Fe-doped orthorhombic Pbcn HfO2 with 12.5% of cation sites doped and charge-compensating O vacancies on 3.12% of O sites, fully relaxed Hf28Fe4O62 supercell, one special quasi-random structure / r²SCAN+rVV10 / mean net Bader charge of Fe: 1.86 e / mean net Bader charge of Hf: 2.73 e / mean net Bader charge of O: -1.35 e
polar o-ZrO2 with 6.25% of the cations replaced by Fe and 1.56% of the O sites left vacant as compensation, fully relaxed Zr30Fe2O63 supercell, one special quasi-random structure / r²SCAN+rVV10 / mean net Bader charge of Fe: 1.88 e / mean net Bader charge of Zr: 2.69 e / mean net Bader charge of O: -1.34 e
antipolar orthorhombic (Pbca) HfO2 with Fe on 6.25% of the cation sites and compensating vacancies on 1.56% of the O sites, stress-free, one quasi-random Hf30Fe2O63 cell / r²SCAN+rVV10 / mean net Bader charge of Fe: 1.86 e / mean net Bader charge of Hf: 2.73 e / mean net Bader charge of O: -1.36 e
iron-doped tetragonal Hf0.5Zr0.5O2 (space group P42/nmc) with Fe on 18.8% of its cation sites and compensating vacancies on 4.69% of its O sites, fully relaxed Hf13Zr13Fe6O61 supercell, one special quasi-random structure / r²SCAN+rVV10 (remark: the tetragonal cell is distorted, and is tetragonal only on average) / mean net Bader charge of Fe: 1.86 e / mean net Bader charge of Hf: 2.73 e / mean net Bader charge of Zr: 2.68 e / mean net Bader charge of O: -1.33 e
tetragonal (P42/nmc) Hf0.5Zr0.5O2 with Fe on 6.25% of the cation sites and compensating vacancies on 1.56% of the O sites, stress-free, one quasi-random Hf15Zr15Fe2O63 cell / r²SCAN+rVV10 / mean net Bader charge of Fe: 1.84 e / mean net Bader charge of Hf: 2.73 e / mean net Bader charge of Zr: 2.70 e / mean net Bader charge of O: -1.35 e